- GeSbZr6 (space group Pm-3, No. 200): MACE-MPA-0 (machine-learned potential) B0 108 GPa
- ordered Mg0.2Hg0.4Zn0.4Se (space group R3m, No. 160): r2SCAN meta-GGA B0 54 GPa
- lanthanum chromate(V) (space group I41/a, No. 88): PET-OMat-S (machine-learned potential) B0 119 GPa
- Al2GeMgN4 (space group I-42m, No. 121): DFT (PBEsol) B0 182 GPa
- AsCsCu (space group C2/m, No. 12): DFT (PBEsol) B0 23 GPa
- Mn2W7 (space group P-3m1, No. 164): PET-OMat-S (machine-learned potential) B0 254 GPa
- Ti2CdBr4 (space group C2/m): r2SCAN meta-GGA B0 15 GPa
- LaZnSbS (space group R-3m): MACE-MPA-0 (machine-learned potential) B0 52 GPa